Computed values

r2SCAN gives interstitial O in amorphous InGaZnO4 (cooling rate of 3 × 10¹² K/s) (at a site where it rests at charge 0 as a peroxide ion, with O bonded to Ga at 2.06 Å, In at 2.37 Å, In at 2.44 Å, and O bonded to Ga at 1.86 Å, In at 2.44 Å) (remark: a learned potential made the glass; not checked against measurements, and a related check on crystals missed; a single hole may be bound too weakly; one site in one model; includes a lasting rearrangement of the glass) an effective electron–electron correlation energy U of -0.68 eV.
r2SCAN predicts that a H_i-Hf_Al pair in α-Al2O3 (charge -2, C1 symmetry, atom: the defect's H, with 1 Al and 1 Hf as neighbours) has an angle at the hydrogen atom between its bonds to Al and Hf of 100 deg.
HSE06-D3(BJ)//r²SCAN+rVV10 with a ωB97M-V cluster correction gives the etch step (*O)3Si(OH) + HF(g) → (*O)2SiF(OH) + *OH (HF breaking the Si-O back bond) on a-SiO2 with a free-OH surface coverage of 1.4 groups/nm² (Si site with initial Si-O bond lengths of 1.62, 1.64, 1.64 and 1.66 Å, cleavage of the 1.64 Å bond, 1.45 nm² surface cell) (remark: not checked against measurements; a lower adsorbed state, with the proton already passed, may exist; one patch of a glass that a learned potential made; one site of one small amorphous model; the surface is metastable, as it has a lower form) an adsorption energy E_ads before reaction (negative = exothermic) of -0.57 eV.
r²SCAN+SOC + Boltzmann transport with a constant mean free path gives La3Pd4Zn4 (Immm) (relaxed using the r2SCAN functional, a the shortest axis and c the longest) (remark: the same calculation in r2SCAN missed its lab check) a 1/(e·abs(mean R_H)) at 295 K of 3.81 ×10²² cm⁻³ and a 295 K Hall mobility per nm of MFP of 0.903 cm2/V·s.
ωB97M-V/SMD//B3LYP-D4 predicts that the aqueous cleavage of the Si-C bond of Si(OH)3-C≡CH (a cluster model of a low-k film, as made or after a plasma) by HF2⁻ (3 additional explicit water molecules, 1 M etchant, associative mechanism) (remark: this method missed its lab check) has a Gibbs energy ΔG of the post-reactive complex relative to the reactants at infinite separation (25 °C) of -62.0 kJ mol⁻¹.
harmonic transition-state theory on RPBE//rev-vdW-DF2 predicts that the reaction Rh(MeCp)(chd)* → Rh(MeCp)* + chd* on Rh(211) (chd: 1,3-cyclohexadiene) (remark: DFT didn't follow the whole path) has a log10(k_f/s⁻¹) at 200 °C of 12.7, a log10(k_f/s⁻¹) at 300 °C of 12.7, a log10(k_f/s⁻¹) at 400 °C of 12.8, a log10 of the reverse reaction rate per site in s⁻¹ at unit coverages and 300 °C of -10.0 and a log₁₀ of the surface reaction probability per collision from the gas phase at 300 °C of -5.2.
PBEsol on r²SCAN geometries gives the model's 45 Ru atoms bonded to twelve Ru in the electrode in a stack of metal-insulator-metal stack (amorphous SiO2, Ru(0001) electrodes, O excess of 1.1 atoms/nm²) (remark: atoms' shifts narrowly missed their lab check; one small model of the interface) a mean initial-state Ru 3d binding energy shift relative to the electrode-interior average of 0.10 eV, a Ru 3d ΔBE (initial state, min) vs. the electrode-interior average of -0.03 eV and a maximum Ru 3d initial-state CLS with respect to the average line position in the electrode interior of 0.20 eV.
PBEsol + Landauer transport predicts that the Al-terminated θ-CuAl2(110) / CsCl-type RhAl(110) junction (listed from the bottom up, matched at 5:8 surface cells, strained by up to 0.4%, each crystal's close-packed rows turned from the last one's by 22°) (remark: the same calculation in r2SCAN missed its lab check on sharp joins of pure metals; an idealized interface) has an ASR (area-specific resistance) of 2.55 fΩ m², a mode-averaged reflection probability of electrons injected from the bottom CuAl2 electrode of 74.7 %, a mean backscattering probability for electrons from the upper RhAl of 43.9 % and a ballistic Landauer conductance per unit area of 0.2329 ×10¹⁵ S/m².